reaction Rh(acac)(CO)2* → Rh(CO)2* + acac* on Rh(211) precovered with 7.9 NH per nm², 1.78 nm² cell, acac: acetylacetonate by r2SCAN+rVV10//rev-vdW-DF2 (remark: the same calculation in rev-vdW-DF2 missed its lab check on clean surfaces' barriers; DFT didn't follow the whole path; the slab's lower magnetic state isn't used; it binds differently on the clean surface) -> ΔE_TS relative to the clean surface (gas-phase reference for both) 3.48 eV